DFT results

r2SCAN gives Lu3Cu3Ga8 in Immm, #71 (crystal structure from r²SCAN, cell edges a, b, c in order of increasing length) a ballistic conductance per unit area across the (111) plane of 0.310 ×10¹⁵ S/m².
LAK on r2SCAN geometries gives a Ga atom (with a share of the trapped electrons; neighbours O at 1.88, 1.89 and 1.92 Å; nearest metal In at 2.74 Å; 1.74 Å from the defect) at an O vacancy (charge 0; the missing O was bonded to 1 In, 1 Ga and 2 Zn; nearest metals In at 1.7 Å, Ga at 1.7 Å, Zn at 2.4 Å, Zn at 2.8 Å and In at 3.6 Å) in InGaZnO4 (amorphous) (remark: such values missed their lab check; a learned potential made the glass) a ⁷¹Ga quadrupole coupling constant (C_Q) of -21.9 MHz and a quadrupolar asymmetry of 0.82.
HSE06 on r2SCAN+rVV10 geometries gives the P21/c monoclinic phase of ZrO2 with Si dopants occupying 6.25% of cation sites (coherent with the (111) plane of the polar phase at 0% biaxial strain, in its own most stable orientation, one SQS supercell (Zr30Si2O64)) (remark: not checked against measurements; the monoclinic phase is strongly distorted) a calculated band gap (counting any defect levels) of 5.73 eV.
PBE0-D3(BJ)//ωB97X-D3(BJ) gives gaseous COF2 (name: carbonyl fluoride) a vertical ionization potential of 13.40 eV and an IP_ad of 12.72 eV.
HSE06 gives the point defect Va_Hf in ordered Hf0.5Zr0.5O2 in Pc, #7 (polar orthorhombic phase, Hf and Zr in alternate (001) planes, charge -3, spin 1/2, about C1 symmetry, nucleus: Zr with 7 O at 2.03 to 2.31 Å, 4.14 Å from the atom with the most spin) (remark: this charge is never the stable one; the isotropic part is numerically unsure by about 3 MHz; the isotropic part lacks core polarization) a smallest-magnitude principal value of the ⁹¹Zr hyperfine tensor of -12.5 MHz, a ⁹¹Zr principal hyperfine coupling constant of intermediate magnitude of -12.7 MHz and a largest-magnitude principal value of the ⁹¹Zr hyperfine tensor of -22.4 MHz.
r2SCAN predicts that an H atom (neighbours Ga at 1.55 Å (which has 3 O), In at 1.92 Å (4 O); nearest O at 2.26 and 2.44 Å) at interstitial H (charge -1; as H on metal; nearest metals Ga at 1.5 Å, In at 1.9 Å, In at 3.1 Å, Ga at 3.2 Å and Ga at 3.2 Å) in amorphous indium gallium oxide with an atomic In:Ga ratio of 1:1 (remark: such values missed their lab check, which had only other elements; a learned potential made the glass; usually not the lowest form at this charge) has a ²H quadrupole coupling constant C_Q of 0.105 MHz and a quadrupolar asymmetry of 0.13.
CCSD(T)//ωB97X-D3(BJ) gives the gas-phase dissociative ionization e⁻ + MeOCH2CH2OMe → CH3OCH2CH2O⁺ (as loosely held pieces) + CH3 + 2 e⁻ (parent molecule: 1,2-dimethoxyethane) a thermodynamic threshold (T = 0 K) of 9.08 eV.
r2SCAN+rVV10 gives the ligand transfer O* + SO2Cl2 → O-SO2Cl* + Cl*, which hands Cl to a top Si atom (originally bonded to 4 O) on a-SiO2 carrying 1.4 free OH nm⁻² (periodic surface cell, 1.45 nm² in area) (remark: not checked against measurements; one patch of a glass that a learned potential made; the site is in a strained three-membered ring; the surface is metastable, as it has a lower form) an adsorption energy of the reactant in the initial state, negative when bound of -0.63 eV, a ΔE from the separated reactants to the product of -1.55 eV and an energy of reaction at the most stable site found, referenced to the separated reactants of -1.71 eV.
HSE06 on r2SCAN geometries gives a Zn atom (bonded to 4 O at 1.90 to 2.10 Å) (the higher in coupling of 2 such) in a-InGaZnO (In:Ga:Zn = 1:1:4) (defect-free, melt-quenched sample 2) (remark: such values missed their lab check; a learned potential made the glass) an electric quadrupole interaction constant C_Q(⁶⁷Zn) of 30.4 MHz.
scalar-relativistic CCSD(T) predicts that an isolated neutral Ga–Pd atom pair (collision: head-on, energy: CM frame, electronic state: lowest found) (remark: not checked against measurements) has a turning-point distance for a collision energy of 1 eV of 1.760 Å, a turning-point distance for a collision energy of 3 eV of 1.684 Å, a turning-point distance for a collision energy of 10 eV of 1.532 Å, a turning-point distance for a collision energy of 30 eV of 1.338 Å, a turning-point distance for a collision energy of 100 eV of 1.096 Å and a turning-point distance for a collision energy of 300 eV of 0.856 Å.
HSE06 gives the point defect Zr_B in h-BN (remark: this method missed its lab check) a q_max (stable charge states) of 1 e and a lowest charge state that is stable of -1 e.
r2SCAN predicts that (Ca, Ta)-codoped w-AlN with Ca on 33.3% and Ta on 16.7% of cation sites (zero stress, one Al24Ca16Ta8N48 special quasirandom structure (SQS)) (remark: the same calculation in r2SCAN+rVV10 missed its lab check) has an in-plane optical dielectric constant (perpendicular to c) of 5.26 and a high-frequency relative permittivity ε_∞ along c of 5.49.
PBEsol predicts that rutile TiO2 ((111) film strained 25% of the way to the lattice of RhO2, space group Imma, the ideal rutile cell's axes a ≤ b) (remark: not checked against measurements; its symmetry isn't settled) has a lattice parameter a of 4.579 Å, a lattice constant b of 4.579 Å, a c of 2.946 Å, a volume per f.u. of 30.88 Å3 and a maximum angular distortion of the unit cell from 90° of 0.4 degrees.
DD-PBE0 predicts that the N dopant at the O site of amorphous In-Ga-O with cation ratio In:Ga = 3:1 (remark: a learned potential made the glass; not checked against measurements, and a related check on crystals missed) has a standard deviation across sites of the reaction energy ΔE for V_O (q = +2) + ½N2 → filled vacancy (q = -1) at E_F = E_CBM of 0.69 eV.
optB88-vdW//rev-vdW-DF2 predicts that Al(C2H5)(CH3)(ads) on Al3Ta(110) with Al termination (remark: the same calculation in rev-vdW-DF2 missed its lab check) has a formation energy with Al(s), CH4(g) and H2(g) as reference states of 1.26 eV.
r2SCAN+rVV10//rev-vdW-DF2 gives Al(CH2CHCH2)(N(CH3)2)2 on an IrAl(110) surface with Al and Ir atoms in its terminating layer (remark: the same calculation in rev-vdW-DF2 missed its lab check on binding energies) an adsorption free energy in the harmonic approximation at 200 °C and 10 Pa of -2.13 eV, an adsorption free energy in the harmonic approximation at 300 °C and 10 Pa of -1.77 eV and an adsorption free energy in the harmonic approximation at 400 °C and 10 Pa of -1.41 eV.
HSE06 predicts that the point defect N_i in 3C-SiC (0 charge state in 3C, total spin 1/2, near-C_2v symmetry) has an integrated spin density summed over all C sites of 0.83 electrons, an integrated spin density summed over all N sites of 0.07 electrons and an integrated spin density summed over all Si sites of 0.10 electrons.
a collision-limit estimate on r2SCAN-D4//PBE0-D3(BJ) predicts that the gas-phase reaction SiH2(NHtBu)2 → SiH(NHtBu)2 + H (remark: not checked against measurements) has a log₁₀ of the upper-bound high-pressure-limit rate coefficient in s⁻¹ at 200 °C of -23.9, a log₁₀ of the upper-bound high-pressure-limit rate coefficient in s⁻¹ at 300 °C of -16.7 and a log₁₀ of the upper-bound high-pressure-limit rate coefficient in s⁻¹ at 400 °C of -11.7.
ωB97M-V//PBE0-D3(BJ) predicts that the gas-phase reaction Ti(OtBu)4 → Ti(OtBu)3 + OtBu (remark: not checked against measurements) has a bond dissociation energy at 298 K (as an enthalpy) of 399.0 kJ mol⁻¹, a Gibbs energy change on reaction at 298 K and 1 bar of 328 kJ mol⁻¹, a Gibbs energy change on reaction at 500 K and 1 bar of 278 kJ mol⁻¹ and a Gibbs energy change on reaction at 700 K and 1 bar of 227 kJ mol⁻¹.
optB88-vdW//r2SCAN+rVV10 predicts that bis(cyclopentadienyl)cobalt adsorbed on a-Si3N4 slab terminated by NH2 (4.3 nm⁻²) and NH (4.3 nm⁻²) (1.16 nm² of surface per supercell) (remark: not checked against measurements; one patch of a glass that a learned potential made; the slab has a lower form) has a molecular adsorption energy (negative if bound) of -0.83 eV.
HSE06 (partly with r2SCAN force constants) + T-matrix and Boltzmann transport gives the point defect P_Sb in AlSb (neutral defects at 1e20 cm⁻³) (remark: the same calculation in r2SCAN missed its lab check) a mean phonon-defect scattering rate τ⁻¹ at 0.5 THz from the force-constant perturbation V_K alone of 0.0047 ns⁻¹, a mean phonon-defect scattering rate τ⁻¹ at 1 THz from the force-constant perturbation V_K alone of 0.11 ns⁻¹, a mean phonon-defect scattering rate τ⁻¹ at 1.5 THz from the force-constant perturbation V_K alone of 1.3 ns⁻¹, a mean phonon-defect scattering rate τ⁻¹ at 2 THz from the force-constant perturbation V_K alone of 9.9 ns⁻¹ and a mean phonon-defect scattering rate τ⁻¹ at 3 THz from the force-constant perturbation V_K alone of 34 ns⁻¹.
RPBE gives Ni at the (11-22)[1-100] symmetric tilt grain boundary in hcp Ru (one solute atom per 0.95 nm²) (remark: the same calculation in r2SCAN missed its lab check) a min E_seg vs. substitutional solute in bulk Ru (E_seg < 0: segregation favored) of -0.16 eV.
r2SCAN+rVV10 gives pinacolborane adsorbed on amorphous Al2O3 with 7.2 OH per nm² (1.11 nm² cell) (remark: includes a surface proton's move; one patch of a glass that a learned potential made; the slab has a lower form) a nearest-neighbor distance from the molecule's B to surface O of 1.52 Å, a nearest-neighbor distance from the molecule's O to surface H of 1.32 Å, a relative lengthening of the molecule's most elongated B-O bond upon adsorption of 10 % and a Bader net charge of the adsorbate of 0.05 e.
LDA predicts that polar Pca2₁ HfO2 containing Ca on 3.12% of cation sites together with compensating O-site vacancies on 1.56% of O sites ((111) film with ε_xx = ε_yy = +1% in the film plane, one quasirandom Hf31CaO63 supercell, monodomain, index 1 for the long axis, index 3 for the polarization direction relative to fluorite) (remark: not checked against measurements) has an e33 of -1.24 C/m², an e31 of -1.22 C/m², an e32 of -1.34 C/m², an e15 of -0.17 C/m² and an e24 of 0.67 C/m².